HSE06 on r2SCAN geometries run on InGaZnO4 (amorphous, quench rate = 3 K/ps), O atom (neighbours Zn at 1.87 Å (which has 3 O), In at 2.15 Å (5 O), In at 2.16 Å (4 O), Zn at 2.40 Å (5 O); 3.57 Å from the defect) at an O vacancy (charge +1; the missing O was bonded to 1 In, 1 Ga and 1 Zn; nearest metals In at 2.0 Å, Zn at 2.0 Å, Ga at 2.6 Å, Ga at 3.2 Å and In at 3.8 Å) (remark: not checked against measurements; a learned potential made the glass; it may ionize in a larger cell; this form is never the stable one in HSE06) finished: isotropic ¹⁷O hyperfine constant a_iso = -49.7 MHz, principal value of A(¹⁷O) with the smallest magnitude = -44.2 MHz, ¹⁷O hyperfine principal value (intermediate in magnitude) = -44.3 MHz, ¹⁷O hyperfine principal value (largest in magnitude) = -60.4 MHz